First-principles data

According to DFT-r2SCAN, BaSc2Sn3 [C2/m, No. 12] has a cell volume per atom of 31.4 Å³/atom.
At the r2SCAN+rVV10 level, Bi3NbO5 [Pmn21, No. 31] shows a cell volume per atom of 17.3 Å³/atom.